DFT results

r²SCAN run on orthorhombic-I zirconium dioxide, (112)-oriented surface, O-terminated, with 2 O beneath finished: surface formation energy = 1.22 J m-2 [experiment: ZrO2 (monoclinic, P21/c): mean surface energy = 1.9 J/m² (surface enthalpy, derived from experimental data)]
HSE run on 4H-silicon carbide, substitutional B on the C site next to substitutional Ge on the Si site finished: binding energy E_b (Fermi energy at the valence band edge, > 0 is attractive) = 0.19 eV, binding energy E_b (Fermi energy at mid-gap, > 0 is attractive) = 0.16 eV, binding energy E_b (Fermi energy at the conduction band edge, > 0 is attractive) = 0.16 eV, binding energy E_b (neutral pair from neutral constituents, > 0 is attractive) = 0.18 eV
r²SCAN run on TiW (space group Fd-3m), dilute Al solute (remark: it replaces Ti; with a chemical potential of 0.0 eV for the replaced atom) finished: enthalpy of solution from the pure element = -0.67 eV
r2SCAN+rVV10 run on LuRbS2 (space group R-3m), (0001)-oriented surface, terminated by half a plane of Rb, with S beneath (remark: The ionisation energy lies outside the usual range, so it may be wrong) finished: surface formation energy = 0.67 J m-2